First-principles data

| Formula | Case | Theory | Remark | Segregation energy from the film's middle (negative if favorable) [eV per Si] |
|---|---|---|---|---|
| slab model of the monoclinic Hf0.5Zr0.5O2 (-111) surface (P21/c, free-standing, 6 cation layers) | Hf and Zr in alternate planes, with 2 H2O taken up on each face, doped with 1 Si for Hf per 44 Å² cell, dopants in the second cation layer at the face with the higher vacuum level before doping | r2SCAN+rVV10 | this method missed its lab check | -0.386 |